Calculations on NaP2RhTc (I-4m2) with r²SCAN yield a PDOS(EF) of technetium 4d orbitals per eV per atom of Tc of 1.20, a PDOS(EF) of rhodium 4d orbitals per eV per atom of Rh of 0.43 and a PDOS(EF) of phosphorus 3p orbitals per eV per atom of P of 0.25.
With r²SCAN+U+rVV10, we obtain for Cl6Cu2K2Rb (C2/m) a PDOS(EF) of copper 3d orbitals per eV per atom of Cu of 1.40 and a PDOS(EF) of chlorine 3p orbitals per eV per atom of Cl of 0.28.
Calculations on Ge3La10Sb3 (P-62m) with r²SCAN yield a PDOS(EF) of lanthanum 5d orbitals per eV per atom of La of 0.89, a PDOS(EF) of lanthanum 4f orbitals per eV per atom of La of 0.075, a PDOS(EF) of germanium 4s orbitals per eV per atom of Ge of 0.010, a PDOS(EF) of germanium 4p orbitals per eV per atom of Ge of 0.15, a PDOS(EF) of antimony 5s orbitals per eV per atom of Sb of 0.010 and a PDOS(EF) of antimony 5p orbitals per eV per atom of Sb of 0.089.
With r²SCAN, we obtain for Cu5ScZn7 (Imm2) a PDOS(EF) of scandium 3d orbitals per eV per atom of Sc of 1.65, a PDOS(EF) of copper 3d orbitals per eV per atom of Cu of 0.10 and a PDOS(EF) of zinc 3d orbitals per eV per atom of Zn of 0.009.
Calculations on Pd2SSe3 (C2/m) with r²SCAN+rVV10 yield a PDOS(EF) of palladium 4d orbitals per eV per atom of Pd of 0.31, a PDOS(EF) of selenium 4p orbitals per eV per atom of Se of 0.37 and a PDOS(EF) of sulfur 3p orbitals per eV per atom of S of 0.38.
With r²SCAN, we obtain for YFeRhSi2 (I-4m2) a PDOS(EF) of yttrium 4d orbitals per eV per atom of Y of 0.42, a PDOS(EF) of iron 3d orbitals per eV per atom of Fe of 1.04, a PDOS(EF) of rhodium 4d orbitals per eV per atom of Rh of 0.24 and a PDOS(EF) of silicon 3p orbitals per eV per atom of Si of 0.13.
Calculations on BV (Pnma) with r²SCAN yield a PDOS(EF) of vanadium 3d orbitals per eV per atom of V of 0.43 and a PDOS(EF) of boron 2p orbitals per eV per atom of B of 0.035.
Calculations on Ge2Hf3Pd4Si2 (Immm) with r²SCAN yield a PDOS(EF) of hafnium 5d orbitals per eV per atom of Hf of 0.25, a PDOS(EF) of palladium 4d orbitals per eV per atom of Pd of 0.15, a PDOS(EF) of germanium 4s orbitals per eV per atom of Ge of 0.005, a PDOS(EF) of germanium 4p orbitals per eV per atom of Ge of 0.057 and a PDOS(EF) of silicon 3p orbitals per eV per atom of Si of 0.23.
Calculations on Ce3Pb5Sn2 (Cmmm) with r²SCAN yield a PDOS(EF) of cerium 5d orbitals per eV per atom of Ce of 0.39, a PDOS(EF) of cerium 4f orbitals per eV per atom of Ce of 0.54, a PDOS(EF) of lead 6s orbitals per eV per atom of Pb of 0.039, a PDOS(EF) of lead 6p orbitals per eV per atom of Pb of 0.37, a PDOS(EF) of tin 5s orbitals per eV per atom of Sn of 0.035 and a PDOS(EF) of tin 5p orbitals per eV per atom of Sn of 0.26.
Calculations on Ce3Ga4Cl (I4/mcm) with r²SCAN yield a PDOS(EF) of cerium 5d orbitals per eV per atom of Ce of 0.39, a PDOS(EF) of cerium 4f orbitals per eV per atom of Ce of 0.51, a PDOS(EF) of gallium 4s orbitals per eV per atom of Ga of 0.011, a PDOS(EF) of gallium 4p orbitals per eV per atom of Ga of 0.16 and a PDOS(EF) of chlorine 3p orbitals per eV per atom of Cl of 0.031.
With r²SCAN, we obtain for PS4Y5 (I4/m) a PDOS(EF) of yttrium 4d orbitals per eV per atom of Y of 0.71, a PDOS(EF) of phosphorus 3p orbitals per eV per atom of P of 0.093 and a PDOS(EF) of sulfur 3p orbitals per eV per atom of S of 0.077.
With r²SCAN, we obtain for Sr4AgAu3 (Pmm2) a PDOS(EF) of strontium 4d orbitals per eV per atom of Sr of 0.72, a PDOS(EF) of silver 4d orbitals per eV per atom of Ag of 0.030 and a PDOS(EF) of gold 5d orbitals per eV per atom of Au of 0.044.
Calculations on AgAlLaSc (F-43m) with r²SCAN yield a PDOS(EF) of lanthanum 5d orbitals per eV per atom of La of 1.12, a PDOS(EF) of lanthanum 4f orbitals per eV per atom of La of 0.081, a PDOS(EF) of scandium 3d orbitals per eV per atom of Sc of 1.42, a PDOS(EF) of silver 4d orbitals per eV per atom of Ag of 0.12 and a PDOS(EF) of aluminum 3p orbitals per eV per atom of Al of 0.26.
Calculations on Ni3RuTi8 (P4/mmm) with r²SCAN yield a PDOS(EF) of titanium 3d orbitals per eV per atom of Ti of 0.71, a PDOS(EF) of nickel 3d orbitals per eV per atom of Ni of 0.44 and a PDOS(EF) of ruthenium 4d orbitals per eV per atom of Ru of 0.31.
Calculations on Ir2Ti3V3 (R32) with r²SCAN yield a PDOS(EF) of titanium 3d orbitals per eV per atom of Ti of 0.68, a PDOS(EF) of vanadium 3d orbitals per eV per atom of V of 0.90 and a PDOS(EF) of iridium 5d orbitals per eV per atom of Ir of 0.30.
With r²SCAN, we obtain for GaMg2Pd (P6_3/mmc) a PDOS(EF) of palladium 4d orbitals per eV per atom of Pd of 0.12, a PDOS(EF) of gallium 4s orbitals per eV per atom of Ga of 0.047 and a PDOS(EF) of gallium 4p orbitals per eV per atom of Ga of 0.60.
Calculations on Sc3Ni2Ag (P4/mmm) with r²SCAN yield a PDOS(EF) of scandium 3d orbitals per eV per atom of Sc of 0.65, a PDOS(EF) of nickel 3d orbitals per eV per atom of Ni of 0.45 and a PDOS(EF) of silver 4d orbitals per eV per atom of Ag of 0.055.
Calculations on AgGa8Zn6 (R-3) with r²SCAN yield a PDOS(EF) of silver 4d orbitals per eV per atom of Ag of 0.078, a PDOS(EF) of zinc 3d orbitals per eV per atom of Zn of 0.012, a PDOS(EF) of gallium 4s orbitals per eV per atom of Ga of 0.11 and a PDOS(EF) of gallium 4p orbitals per eV per atom of Ga of 0.36.
With r²SCAN, we obtain for Ga8MnSc2 (P4/mmm) a PDOS(EF) of scandium 3d orbitals per eV per atom of Sc of 0.48, a PDOS(EF) of manganese 3d orbitals per eV per atom of Mn of 0.71, a PDOS(EF) of gallium 4s orbitals per eV per atom of Ga of 0.060 and a PDOS(EF) of gallium 4p orbitals per eV per atom of Ga of 0.20.
Calculations on Zr2Pd2Cu2InAl (P-4m2) with r²SCAN yield a PDOS(EF) of zirconium 4d orbitals per eV per atom of Zr of 0.77, a PDOS(EF) of palladium 4d orbitals per eV per atom of Pd of 0.17, a PDOS(EF) of copper 3d orbitals per eV per atom of Cu of 0.14, a PDOS(EF) of indium 5s orbitals per eV per atom of In of 0.013, a PDOS(EF) of indium 5p orbitals per eV per atom of In of 0.23 and a PDOS(EF) of aluminum 3p orbitals per eV per atom of Al of 0.31.
Calculations on Ga3RhSr (P6_3/mmc) with r²SCAN yield a PDOS(EF) of strontium 4d orbitals per eV per atom of Sr of 0.41, a PDOS(EF) of rhodium 4d orbitals per eV per atom of Rh of 0.53, a PDOS(EF) of gallium 4s orbitals per eV per atom of Ga of 0.059 and a PDOS(EF) of gallium 4p orbitals per eV per atom of Ga of 0.55.
With r²SCAN, we obtain for Ca3MgSc3Se8 (R-3m) a PDOS(EF) of calcium 3d orbitals per eV per atom of Ca of 0.23, a PDOS(EF) of scandium 3d orbitals per eV per atom of Sc of 0.91 and a PDOS(EF) of selenium 4p orbitals per eV per atom of Se of 0.026.
Calculations on Ta3Pd2 (I4/mmm) with r²SCAN yield a PDOS(EF) of tantalum 5d orbitals per eV per atom of Ta of 0.74 and a PDOS(EF) of palladium 4d orbitals per eV per atom of Pd of 0.22.
Calculations on Ag2CLa6N (P2_1/c) with r²SCAN yield a PDOS(EF) of lanthanum 5d orbitals per eV per atom of La of 1.03, a PDOS(EF) of lanthanum 4f orbitals per eV per atom of La of 0.069, a PDOS(EF) of silver 4d orbitals per eV per atom of Ag of 0.068, a PDOS(EF) of carbon 2p orbitals per eV per atom of C of 0.18 and a PDOS(EF) of nitrogen 2p orbitals per eV per atom of N of 0.075.